First-principles data

Hf2Ir (I4/mmm, No. 139), (001) surface, 5.2 Å thick film; hybrid DFT (HSE06) (remark: doubtful: it includes the strain energy of another functional's geometry); surface energy: 2.31 J/m2
SrBeAsH (P3m1, No. 156), (11-20) surface, 5.9 Å thick film; hybrid DFT (HSE06); surface energy: 0.81 J/m2
Hf2WSi2 (P4/mbm, No. 127), (100) surface, 6.6 Å thick film; MS-PBEl (remark: doubtful: it includes the strain energy of another functional's geometry); surface energy: 2.68 J/m2
TaWMoSi6 (I4mm, No. 107), (110) surface, 6.8 Å thick film; DFT (PBEsol); surface energy: 2.46 J/m2
barium metaniobate (C2/m, No. 12), (010) surface, 7.8 Å thick film; hybrid DFT (HSE06); surface energy: 0.63 J/m2
CrRu2Zn (P4/mmm), (110) surface, 8.1 Å film; DFT (PBEsol); surface energy: 2.55 J/m2
CaPtP (Pmc2_1, No. 26), (110) surface, 11.5 Å thick film; rev-vdW-DF2 (remark: doubtful: it includes the strain energy of another functional's geometry); surface energy: 1.51 J/m2
uranium diarsenide (P4/nmm, No. 129), (100) surface, 9.8 Å thick film; MACE-MPA-0 (machine-learned potential); surface energy: 1.38 J/m2
samarium oxide bromide (P4/nmm, No. 129), (100) surface, 5.8 Å thick film; DFT (PBEsol); surface energy: 0.82 J/m2
Cd3Zn2Se2Te3 (R3m, No. 160), (11-20) surface, 8.7 Å thick film; BEEF-vdW (remark: doubtful: it includes the strain energy of another functional's geometry); surface energy: 0.26 J/m2
OsGa2 (Fddd, No. 70), (001) surface, 6.5 Å thick film; WC (remark: doubtful: it includes the strain energy of another functional's geometry); surface energy: 2.00 J/m2
InGaSSe (P2/m, No. 10), (100) surface, 14.2 Å thick film; HISS (remark: doubtful: it includes the strain energy of another functional's geometry); surface energy: 0.95 J/m2
Ta7Mo (I4/mmm, No. 139), (100) surface, 4.6 Å thick film; EAM (force field); surface energy: 2.01 J/m2
Ti6RhCu (I4/mmm), (100) surface, 6.4 Å film; hybrid DFT (HSE06) (remark: doubtful: it includes the strain energy of another functional's geometry); surface energy: 1.98 J/m2
barium sulphate (Pnma, No. 62), (001) surface, 10.7 Å thick film; SevenNet-0+D3(BJ) (machine-learned potential); surface energy: 0.51 J/m2
Rb2NaRhF6 (Fm-3m), (110) surface, 9.0 Å film; DFT (PBEsol); surface energy: 0.45 J/m2
HfAlC2 (P4/mmm), (110) surface, 6.8 Å film; HISS (remark: doubtful: it includes the strain energy of another functional's geometry); surface energy: 1.39 J/m2
BaNiSi (P4/nmm, No. 129), (100) surface, 6.0 Å thick film; MACE-MPA-0 (machine-learned potential); surface energy: 0.64 J/m2
InGeTe2 (R-3m, No. 166), (11-20) surface, 4.3 Å thick film; DFT (LDA) (remark: doubtful: it includes the strain energy of another functional's geometry); surface energy: 0.36 J/m2
Ag4Cu3 (C2/m, No. 12), (001) surface, 22.6 Å thick film; DFT (PBEsol); surface energy: 1.18 J/m2
AuSn (P4/mmm), (110) surface, 14.6 Å film; PET-OMat-S (machine-learned potential); surface energy: 0.39 J/m2
Ba2MgSn6 (P-3m1), (10-10) surface, 6.0 Å film; DFT (PBEsol); surface energy: 0.49 J/m2
Ir2AuZn3 (P4/mmm, No. 123), (110) surface, 4.4 Å thick film; WC (remark: doubtful: it includes the strain energy of another functional's geometry); surface energy: 1.76 J/m2
MgZnSi2O6 (C2/c, No. 15), (001) surface, 5.0 Å thick film; DFT (PBEsol); surface energy: 1.21 J/m2
MgNi2In (P6_3/mmc, No. 194), (10-10) surface, 3.7 Å thick film; DFT (r2SCAN); surface energy: 1.68 J/m2
Ba2Pt (R-3m, No. 166), (11-20) surface, 13.5 Å thick film; SevenNet-l3i5 (machine-learned potential); surface energy: 0.31 J/m2
Pt5Cu (C2/m, No. 12), (110) surface, 10.7 Å thick film; MEAM (force field); surface energy: 2.02 J/m2
TaCo3 (P63/mmc), (0001) surface, 10.3 Å film; HSE03 (remark: doubtful: it includes the strain energy of another functional's geometry); surface energy: 0.61 J/m2
CdZn2STe2 (P3m1, No. 156), (11-20) surface, 6.4 Å thick film; PBEsol+D3(BJ) (remark: doubtful: it includes the strain energy of another functional's geometry); surface energy: 0.63 J/m2
PuIr2Si2 (P4/nmm, No. 129), (100) surface, 8.2 Å thick film; DFT (r2SCAN) (remark: not the ground state); surface energy: 1.73 J/m2
Sc4TiIn5 (P4/mmm, No. 123), (110) surface, 4.4 Å thick film; PET-OMat-S (machine-learned potential); surface energy: 0.92 J/m2
dititanium carbide (Pnma, No. 62), (100) surface, 14.9 Å thick film; DFT (r2SCAN); surface energy: 2.80 J/m2